First-principles data

compound & space group & functional & rigidity modulus [GPa] & elastic modulus (E) [GPa] & Poisson's ratio & ρ [g/cm³] & bulk modulus −V(∂P/∂V) [GPa] & elastic anisotropy (universal index) \\
\hline
Sn4SbP2 & R-3m & r2SCAN+rVV10 & 33.9 & 84.6 & 0.25 & 6.27 & 55.8 & 0.38 \\
LuAl & Pbcm & r²SCAN & 50.7 & 124 & 0.22 & 7.70 & 73.5 & 0.15 \\